First-principles data

Within PBEsol, MgZnSn₂O₆ (R3) is found to have a cell volume per atom of 11.4 A^3/atom.
MgCd₃SeTe₃ (Amm2) was studied in r2SCAN, where its harmonic average of the effective mass of holes over crystal directions equals 0.288 m_0, its modulus of rigidity (Hill average) equals 14.12 GPa, its Young's modulus E in the Hill approximation equals 38.07 GPa, its highest Gamma-point phonon wavenumber of the calculated cell equals 265.2 cm⁻¹, its νH equals 0.348 and its aggregate compressional wave velocity VP equals 3.431 km s⁻¹.
TaTiMoS6 (P3m1) was studied in r²SCAN+D3(BJ) (remark: without LO-TO splitting), where its highest phonon wavenumber at q = 0 (without LO–TO splitting) equals 449 cm⁻¹.
Within PBEsol, Mg₃ZnSe₄ (Amm2) (biaxially strained by -2% in the (010) plane) is found to have a total energy per atom referenced to zero strain of 4.873 meV/atom and a mean in-plane stress (negative in compression) of -1.494 GPa.
Te₂Se (P6₃mc) (under 6 GPa) was studied in LDA, where its cell volume per atom equals 25.4 A^3/atom.
Hg4SSe3 (R3m) (on the lattice of Cd4SSe3) was studied in MACE-MPA-0 (machine-learned potential) (remark: without LO-TO splitting), where its highest phonon wavenumber at q = 0 (without LO–TO splitting) equals 233 cm⁻¹.
In experiments on unstrained AlP (sphalerite, F-43m), the electronic permittivity is 7.5 (derived from refractive index measurements). In experiments on unstrained AlP (zincblende, F-43m), the refractive index is 3 (298 K). AlP (aluminum phosphide) (P4₂/mnm) (biaxially strained by -1.5% in the (100) plane) was studied in r²SCAN+D3(BJ)-ATM, where its lowest zone-centre optic mode frequency (negative when imaginary) equals 49.81 cm⁻¹, its average electronic part of the relative permittivity equals 7.145 and its long-wavelength index of refraction (isotropic average) equals 2.673.
Fr₂Rb₄I₅Br (C2/m) was studied in r2SCAN, where its formation enthalpy equals -1.87 eV/atom.
In the lab, NiAl3 (ε, Pnma) shows a density of 3.95 g/cm³. NiAl₃ (nickel trialuminide) (Pmmm) was studied in r2SCAN, where its a equals 2.775 Å, its b lattice parameter equals 3.616 Å, its ρ_calc equals 4.218 g cm⁻³ and its mean nearest-neighbour (NN) spacing equals 2.611 Å.
ZrHfNi₂Ge₄ (P4mm) was studied in SCAN+rVV10 (remark: doubtful: it includes the strain energy of another functional's geometry), where its formation enthalpy equals -0.63 eV/atom.
YSc₂Cu₃O₆ (C2/m) was studied in HLE17 (remark: doubtful), where its average electron effective mass equals 1.17 m_0.
Within PET-OMat-S (machine-learned potential), GdGa3O6 (R3) (+1.2% uniaxial strain along [0001]) is found to have a total energy per atom referenced to zero strain of 0.905 meV/atom and a uniaxial stress (tension positive) of 2.001 GPa.
Within HSE06, TiS₂ (titanium disulfide) (C2/m) is found to have a calculated direct band gap of 0.908 eV.
Within PBEsol, Ga₂NAs (P3m1) (biaxially strained by +0.5% in the (112̄0) plane) is found to have a cell volume per atom of 16.7 A^3/atom.
Ge₇C (Amm2) (+1.6% (001) biaxial strain, out-of-plane dimension fixed) was studied in HSE12, where its density of states within about 0.2 eV of the Fermi energy equals 0.047 states/eV per atom, its total energy per atom referenced to zero strain equals 6.194 meV/atom and its mean in-plane stress (negative in compression) equals 3.018 GPa.
When Sc2O3 (Ia-3) is measured, the band gap is 6.0 eV (approximate). B-type Sc2O3 (C2/m) was studied in GW (G₀W₀@PBEsol), where its calculated direct band gap equals 5.829 eV.